Calculated properties

formula  space group  system  functional  smallest nearest-neighbour separation between oxygen atoms [Å]  minimum O–Ti nearest-neighbor distance [Å]  minimum O–Si nearest-neighbor distance [Å]  smallest nearest-neighbour separation between titanium atoms [Å]  minimum Ti–Si nearest-neighbor distance [Å]  smallest nearest-neighbour separation between silicon atoms [Å]
TiSi2  Cmcm  randomly placed interstitial O atoms, 12.1 per 100 lattice sites, begun on the site that a later DFT search found  DFT (PBEsol)  2.43  1.99  1.67  3.03  2.42  2.29